Simulation summary

- PbHg2MgTeS3 (P1): PBEsol avg. distance from S to its 4 NNs 2.609 Å
- ZnCdMgSeS$_2$ (C2, monoclinic): r2SCAN avg. distance from S to its 4 NNs 2.443 Å, avg. distance from Se to its 4 NNs 2.566 Å
- Zn$_3$HgS$_4$ (Cm, monoclinic): HSE06 avg. distance from S to its 4 NNs 2.406 Å
- Sc$_3$Cd$_3$As$_3$Se$_2$S (Cm, monoclinic): r2SCAN avg. distance from S to its 4 NNs 2.580 Å, avg. distance from Se to its 4 NNs 2.682 Å
- AuAlSeS (P2): HSE06 avg. distance from S to its 4 NNs 2.415 Å, avg. distance from Se to its 4 NNs 2.517 Å
- Cd4SO3 (Cm): PBEsol avg. distance from S to its 4 NNs 2.462 Å, avg. distance from O to its 4 NNs 2.225 Å
- HgAg$_2$GeTe$_3$S (Cm, monoclinic): r2SCAN avg. distance from S to its 4 NNs 2.598 Å, avg. distance from Te to its 4 NNs 2.764 Å
- LiCuInAlTe2S2 (P1): HSE06 avg. distance from S to its 4 NNs 2.396 Å